Calculated properties

compound & case & theory & remark & Y 3d core-level shift relative to the same site in the perfect crystal [eV] & Y 3d XPS chemical shift vs. the mean of all yttrium sites in the defect-free crystal [eV] & Y 3d BE shift due to initial-state effects, relative to the same lattice site in the pristine bulk [eV] & core-hole screening component of the yttrium 3d XPS chemical shift vs. the same crystallographic site in the defect-free crystal [eV] \\
\hline
bixbyite Y$_2$O$_3$ & yttrium–oxygen divacancy, charge -1, on the Y site with 6 O at 2.25 to 2.33 Å, atom: Y with 5 O at 2.14 to 2.28 Å, 2.5 Å from the defect & r2SCAN ΔSCF & such values missed their lab check, which had only other elements & 0.18 & 0.16 & 0.20 & -0.02 \\